DFT results

the aqueous cleavage of the Si-Si bond of SiH3-SiH3 (a cluster model of silicon) by F⁻ with NH4⁺ (associative alternative to the most favorable pathway found, 1 M etchant as a preformed complex, 3 added explicit waters) was studied in ωB97M-V/C-PCM//B3LYP-D4 (remark: this method missed its lab check; rough, as a constrained structure stands in for a saddle), where its activation free energy at 25 °C (largest rise from the reactants or any earlier minimum) equals 97.3 kJ/mol. neutral Si–N hydrolysis of Si(NHSiH3)2F-NHSiH3 (Si3N4 cluster model) in water (3 additional explicit water molecules, pure water, associative mechanism) was studied in DLPNO-CCSD(T)/CBS//B3LYP-D4 plus ωB97M-V/SMD solvation (remark: this method missed its lab check; ωB97M-V's Si-N barriers are far below those from measured etch rates), where its activation free energy at 25 °C (largest rise from the reactants or any earlier minimum) equals 80.6 kJ/mol and its log10 of the pseudo-first-order Eyring rate constant per bond in s⁻¹ at 25 °C in pure water equals -1.3. Within DLPNO-CCSD(T)/CBS//B3LYP-D4 plus ωB97M-V/SMD solvation, Ge–H bond scission by OH⁻(aq) in the SiGe model cluster GeH2(SiH3)–H (explicit solvation by 3 further H2O, 1 mol dm⁻³ etchant, direct mechanism involving no adduct, as an alternative to the lowest route found) (remark: this method missed its lab check; ωB97M-V's barriers for Ge and SiGe are far above those from measured etch rates) is found to have an activation free energy at 25 °C (largest rise from the reactants or any earlier minimum) of 147.6 kJ/mol. Ge–H bond scission by OH⁻(aq) in the SiGe model cluster Ge(SiH3)3–H (reactants plus 3 explicit H2O, etchant conc. 1 M, direct non-adduct route) was studied in PBE0-D3(BJ)/SMD//B3LYP-D4 (remark: this method missed its lab check; ωB97M-V's barriers for Ge and SiGe are far above those from measured etch rates), where its activation free energy at 25 °C (largest rise from the reactants or any earlier minimum) equals 119.3 kJ/mol and its log10 of the Eyring rate constant per bond (s⁻¹) at 25 °C and 1 M etchant equals -8.1. Within PBE0-D3(BJ)/SMD//B3LYP-D4, the aqueous cleavage of the Si-N bond of Si(OH)3-NH2 (a cluster model of silicon nitride) by water (helped by NH4⁺) (3 further explicit waters, etchant at 1 mol/L, an alternative to the lowest path found, associative path) (remark: this method missed its lab check; a structure keeps a stray imaginary mode; ωB97M-V's Si-N barriers are far below those from measured etch rates) is found to have an activation free energy at 25 °C (largest rise from the reactants or any earlier minimum) of 44.0 kJ/mol. Within ωB97M-V/SMD//B3LYP-D4, the aqueous cleavage of the B-O bond of B(OH)2-OPO(OH)2 (a cluster model of borophosphosilicate glass) by water (3 further explicit waters, in pure water, associative path) (remark: this method missed its lab check) is found to have an activation free energy at 25 °C (largest rise from the reactants or any earlier minimum) of 20.7 kJ/mol and a log10 of the pseudo-first-order Eyring rate constant per bond in s⁻¹ at 25 °C in pure water of 9.2. the wet-etch step in which HBr in water breaks the Ga-As bond of the GaAs cluster model GaCl2(H2O)-AsH2 (3 extra explicit H2O, [preassociated etchant] = 1 M, via initial coordination of the entering group to the metal) was studied in r²SCAN-D4/SMD//B3LYP-D4 (remark: this method missed its lab check; the metal has fewer neighbors than in many solids, so may react far more easily than its film; the metal may hold too few waters; ωB97M-V's barriers on metals are below measured ones), where its activation free energy at 25 °C (largest rise from the reactants or any earlier minimum) equals 35.0 kJ/mol and its log10 of the Eyring rate constant per bond (s⁻¹) at 25 °C and 1 M preassociated etchant equals 6.7. Within LC-ωPBE-D3(BJ)/SMD//B3LYP-D4, the aqueous-phase attack of the OH⁻ ion that cleaves the Si–N bond of Si(NHSiH3)2(NH2)-NHSiH3 (a cluster representing silicon nitride) (explicit solvation by 3 further H2O, 1 mol dm⁻³ etchant, by an associative mechanism) (remark: this method missed its lab check; ωB97M-V's Si-N barriers are far below those from measured etch rates) is found to have an activation free energy at 25 °C (largest rise from the reactants or any earlier minimum) of 59.8 kJ/mol and a log10 of the Eyring rate constant per bond (s⁻¹) at 25 °C and 1 M etchant of 2.3.